Calculated properties

Calculations on the protonolysis reaction Ta(OH)3Br2(g) + H2O(g) → Ta(OH)4Br(g) + HBr(g) with transition-state theory with Eckart tunneling on r2SCAN-D4//ωB97X-D3(BJ) (remark: the same calculation in ωB97M-V missed its lab check on rates; overstated, as the saddle lies below the reactants) yield a log10 of the rate constant in cm³ molecule⁻¹ s⁻¹ (100 °C, high-pressure limit) of -12.2, a log10 of the rate constant in cm³ molecule⁻¹ s⁻¹ (200 °C, high-pressure limit) of -12.6, a log10 of the rate constant in cm³ molecule⁻¹ s⁻¹ (300 °C, high-pressure limit) of -12.9 and a log10 of the rate constant in cm³ molecule⁻¹ s⁻¹ (400 °C, high-pressure limit) of -13.0. Calculations on the gas-phase abstraction W(CH3)6 + CH3 → W(CH2)(CH3)5 + CH4 with transition-state theory with Eckart tunneling on ωB97M-V//ωB97X-D3(BJ) (remark: not checked against measurements) yield a log10 of the rate constant in cm³ molecule⁻¹ s⁻¹ (100 °C, high-pressure limit) of -17.3, a log10 of the rate constant in cm³ molecule⁻¹ s⁻¹ (200 °C, high-pressure limit) of -16.5, a log10 of the rate constant in cm³ molecule⁻¹ s⁻¹ (300 °C, high-pressure limit) of -15.9 and a log10 of the rate constant in cm³ molecule⁻¹ s⁻¹ (400 °C, high-pressure limit) of -15.4. With transition-state theory with Eckart tunneling on ωB97M-V//ωB97X-D3(BJ), we obtain for the gas-phase addition MoO2(acac)2 + NH3 → Mo(NH2O)(acac)2(OH) (acac: acetylacetonate) (remark: not checked against measurements; needs a change of spin, so may be far slower; may be far slower at low pressure; a path in another spin may be far faster) a log10 of the rate constant in cm³ molecule⁻¹ s⁻¹ (100 °C, triplet path, high-pressure limit) of -52.4, a log10 of the rate constant in cm³ molecule⁻¹ s⁻¹ (200 °C, triplet path, high-pressure limit) of -44.2, a log10 of the rate constant in cm³ molecule⁻¹ s⁻¹ (300 °C, triplet path, high-pressure limit) of -38.8 and a log10 of the rate constant in cm³ molecule⁻¹ s⁻¹ (400 °C, triplet path, high-pressure limit) of -34.9. With transition-state theory with Eckart tunneling on CCSD(T)//ωB97X-D3(BJ), we obtain for the protonolysis reaction In(CH3)3(g) + HBr(g) → In(CH3)2Br(g) + CH4(g) (remark: the same calculation in ωB97M-V missed its lab check on rates; its basis overbinds saddles with such heavy atoms, so the barrier is probably too low) a log10 of the rate constant in cm³ molecule⁻¹ s⁻¹ (100 °C, high-pressure limit) of -14.0, a log10 of the rate constant in cm³ molecule⁻¹ s⁻¹ (200 °C, high-pressure limit) of -13.9, a log10 of the rate constant in cm³ molecule⁻¹ s⁻¹ (300 °C, high-pressure limit) of -13.7 and a log10 of the rate constant in cm³ molecule⁻¹ s⁻¹ (400 °C, high-pressure limit) of -13.6. Calculations on the vapor-phase protolysis Si(CH3)3(N(CH3)2) + CH3SH -> Si(CH3)3(SCH3) + HN(CH3)2 with transition-state theory with Eckart tunneling on PBE0-D3(BJ)//ωB97X-D3(BJ) (remark: the same calculation in ωB97M-V missed its lab check on rates; part of the path wasn't followed, so the barrier may be higher) yield a log10 of the rate constant in cm³ molecule⁻¹ s⁻¹ (100 °C, high-pressure limit) of -26.3, a log10 of the rate constant in cm³ molecule⁻¹ s⁻¹ (200 °C, high-pressure limit) of -24.0, a log10 of the rate constant in cm³ molecule⁻¹ s⁻¹ (300 °C, high-pressure limit) of -22.5 and a log10 of the rate constant in cm³ molecule⁻¹ s⁻¹ (400 °C, high-pressure limit) of -21.5. With transition-state theory with Eckart tunneling on PBE0-D3(BJ)//ωB97X-D3(BJ), we obtain for the gas-phase oxidative addition Rh(acac)(COD) + SiH2Cl2 → Rh(SiH2Cl)(acac)(COD)Cl (acac: acetylacetonate, cod: 1,5-cyclooctadiene) (remark: the same calculation in ωB97M-V missed its lab check on rates; a lower saddle may exist; may be far slower at low pressure) a log10 of the rate constant in cm³ molecule⁻¹ s⁻¹ (100 °C, high-pressure limit) of -24.8, a log10 of the rate constant in cm³ molecule⁻¹ s⁻¹ (200 °C, high-pressure limit) of -22.9, a log10 of the rate constant in cm³ molecule⁻¹ s⁻¹ (300 °C, high-pressure limit) of -21.7 and a log10 of the rate constant in cm³ molecule⁻¹ s⁻¹ (400 °C, high-pressure limit) of -20.7. Calculations on the gas-phase formation of SiH2Br2 and AlH2Br from SiHBr3 and AlH3 via ligand exchange with transition-state theory with Eckart tunneling on PW6B95-D3(BJ)//ωB97X-D3(BJ) (remark: not checked against measurements; overstated, as the saddle lies below the reactants) yield a log10 of the rate constant in cm³ molecule⁻¹ s⁻¹ (100 °C, high-pressure limit) of -13.3, a log10 of the rate constant in cm³ molecule⁻¹ s⁻¹ (200 °C, high-pressure limit) of -13.4, a log10 of the rate constant in cm³ molecule⁻¹ s⁻¹ (300 °C, high-pressure limit) of -13.4 and a log10 of the rate constant in cm³ molecule⁻¹ s⁻¹ (400 °C, high-pressure limit) of -13.4. With transition-state theory with Eckart tunneling on PBE0-D3(BJ)//ωB97X-D3(BJ), we obtain for the gas-phase abstraction by CH3 from Rh(N,N'-dimethylacetamidinate)(CO)2, giving Rh(CH3NC(CH2)NCH3)(CO)2 + CH4 (Me-amd: N,N'-dimethylacetamidinate) (remark: not checked against measurements) a log10 of the rate constant in cm³ molecule⁻¹ s⁻¹ (100 °C, high-pressure limit) of -16.8, a log10 of the rate constant in cm³ molecule⁻¹ s⁻¹ (200 °C, high-pressure limit) of -16.3, a log10 of the rate constant in cm³ molecule⁻¹ s⁻¹ (300 °C, high-pressure limit) of -15.8 and a log10 of the rate constant in cm³ molecule⁻¹ s⁻¹ (400 °C, high-pressure limit) of -15.5.